Compound  Symmetry  Theory  Largest atom-resolved magnetic moment [μ_B]  Saturation magnetisation μ_0M_s [T]  Magnitude of the spin polarization at the Fermi level [%]  Ferromagnetic stabilization energy relative to the lowest competing magnetic order [meV per magnetic atom]
YNiMn₂O₆  Pc  r²SCAN  3.00  0.57  100  -32
Gd₃Si₅  P-62m  PBE  6.97  0.00  0.0  -22